Calculated properties

According to MACE-MPA-0 (machine-learned potential), BaPt2Zn4 [I4/mmm] has a softest optical mode frequency at q = 0 (negative if unstable) of 37.47 cm-1.
At the r²SCAN level, Sn4S3Se [I4/mmm, No. 139] (on the lattice of Pb4S3Se) shows an average nearest-neighbor distance of 2.985 angstrom and a mean distance d_avg of the 6 nearest atoms from the Sn site of 3.014 angstrom.
According to MS2, CuAu-ordered GaAlN2 has a relative energy vs. the R3m polymorph of -2.71 meV per atom.
According to DFT-LDA, Ga2Si [C2/m, No. 12] (remark: doubtful: it includes the strain energy of another functional's geometry) has a formation energy of 0.20 eV per atom.
According to HSE06+D3(BJ), MoSSe [Cm, No. 8] has a calculated minimum direct band gap of 1.927 eV.
At the GGA-PBEsol level, LiO8 [Cm, No. 8] (at 6 GPa) shows a D(E) averaged from about 0.2 eV below to about 0.2 eV above EF of 0.244 states/eV per atom.
At the PET-MAD-S 1.6 (machine-learned potential) level, SrCa3Ga2 [P4mm, No. 99] shows a volume per atom of 32.0 Å³/atom.
At the PET-MAD-S 1.6 (machine-learned potential) level, hcp Hf [P63/mmc] (+1% biaxial strain in the (10-10) plane, other dimensions held) shows a softest optical mode frequency at q = 0 (negative if unstable) of 80.39 cm-1.
According to HSE, Cd4MnSe2Te3 [Imm2, No. 44] (remark: not the ground state) has a calculated energy gap of 1.26 eV.
According to Hartree-Fock, CdZn2In2O6 [R3m, No. 160] (at 10 GPa) has a softest optical mode frequency at q = 0 (negative if unstable) of 47.15 cm-1.
According to DFT-LDA, BaSrAuSb [F-43m, No. 216] has a hole conductivity effective mass (directional harmonic mean) of 0.230 m₀, a polycrystalline shear modulus in the Voigt-Reuss-Hill approximation of 21.09 GPa, a modulus of elasticity (Hill average) of 54.66 GPa, an elastic modulus C11 of 80.45 GPa and an elastic modulus C12 of 26.70 GPa.
At the PET-OMat-S (machine-learned potential) level, YCu4Si2 [I4/mmm, No. 139] shows a K0 of 114 GPa.